| Crystal | Space group | Method | Result |
|---|---|---|---|
| Ba2CaGa3Sn4 | P-4m2 | r2SCAN meta-GGA | bulk resistivity times mean free path along the axis where the product is largest 23.3 ×10⁻¹⁶ Ω m² |
| ordered PtBr0.5Cl0.5 | R3m | r²SCAN+rVV10 shifted to the HSE06 gap | zero-frequency electronic refractive index 3.60; electronic contribution to the dielectric constant 12.9; n at 589 nm 5.55; static electronic birefringence 0.503; birefringence (λ = 589 nm) 1.707; threshold energy for direct absorption of 1 per micrometer 1.69 eV |
| KAl2Br7 | P21/c | HSE06 hybrid DFT | calculated direct gap Eg^dir 5.39 eV; calculated band gap including spin-orbit coupling 5.33 eV |
| Sr2EuReO6 | C2/m | r2SCAN meta-GGA | calculated VBM–CBM gap 0.00 eV |
| Ba3Pt4Sn4 | I-43m | r2SCAN meta-GGA | shear modulus G 13.3 GPa; Young's modulus E 37.7 GPa; Poisson coefficient 0.42; density 9.18 g/cm^3; bulk modulus B 74.3 GPa; universal anisotropy index (5G_V/GR + KV/KR − 6) 3.5 |
| Ba2PbO3 | P-1 | r2SCAN meta-GGA | convex hull distance ΔE_hull 42 meV/atom; E_coh 4.84 eV per atom; density 6.54 g/cm^3; heat of formation with spin-orbit effects included -2.248 eV per atom |
| Ba2MgIr4Si4 | Cmcm | r2SCAN meta-GGA | bulk resistivity times mean free path along the axis where the product is largest 110 ×10⁻¹⁶ Ω m² |
| Eu2PdH4 | Pnma | r2SCAN meta-GGA | volume magnetization μ0M 1.72 T |
| CsAgCu2Br4 | I222 | r²SCAN+rVV10 | Cs 5p electron count per atom (filled states) 6.0; DOS-weighted average of E − E_VBM over occupied Cs 5p states -7.91 eV; Ag 4d electron count per atom (filled states) 9.9; DOS-weighted average of E − E_VBM over occupied Ag 4d states -2.85 eV; Cu 3d electron count per atom (filled states) 9.8; DOS-weighted average of E − E_VBM over occupied Cu 3d states -1.21 eV |
| Ba3Pt | Cmmm | r²SCAN+rVV10 | mean atomic volume 50.1 Å^3/atom |
| MoTeS | R3m | r²SCAN+rVV10 | bulk/shear modulus ratio 1.40; longitudinal acoustic velocity 3.88 km/s; transverse sound velocity 2.35 km/s; average elastic wave velocity vm 2.59 km/s; characteristic Debye temperature Θ 279 K; κ_min 0.62 W/mK |
| Ba2Ag3Sb5 | C2/c | r²SCAN+rVV10 | calculated band gap including spin-orbit coupling 0.00 eV |